We ran HSE on Cs<sub>2</sub>PbSbH in P2<sub>1</sub>/m, No. 11 and found that its theoretical E<sub>g</sub> is 0.72 eV.

We ran GGA-PBEsol on the (101) surface of PdIn4 in P4/nbm (8.5 Å film) and found that its theoretical E<sub>g</sub> is 0.00 eV.